Simulation summary

Task: estimate the LDA result for rhombohedral aluminium carbide (-1.5% biaxial strain in the (11-20) plane).
Answer: calculated bandgap 1.08 eV
Measurements on unstrained Al4C3 (R-3m) find a band gap of 2.0 eV (approximate value).

Task: estimate the r2SCAN result for InAl4P5 [R3m].
Answer: calculated bandgap 1.42 eV

Q: What does HSE06+D3 give for IBr<sub>3</sub> [P-1]?
A: The calculated bandgap is 2.27 eV.

Q: What does r2SCAN+rVV10 give for Ti<sub>3</sub>PtS<sub>3</sub>Se<sub>5</sub> [P3m1]?
A: The calculated bandgap is 0.00 eV.

Q: What does r2SCAN give for TiGe [P-6m2]?
A: The calculated bandgap is 0.00 eV.

Q: What does HSE06+D3(BJ) give for nickel monotelluride (NiTe) [R-3m] (-1% uniaxial strain along [1-100])?
A: The calculated bandgap is 0.00 eV.

Task: estimate the HSEsol result for dicopper oxide (Cu<sub>2</sub>O) [Cmcm].
Answer: calculated bandgap 1.88 eV
When Cu2O (Pn-3m) is measured, the band gap is 2.1 eV (direct).

Task: estimate the DD-r2SCANH result for Sr<sub>2</sub>CdPbS<sub>4</sub> [P2/m].
Answer: calculated bandgap 2.77 eV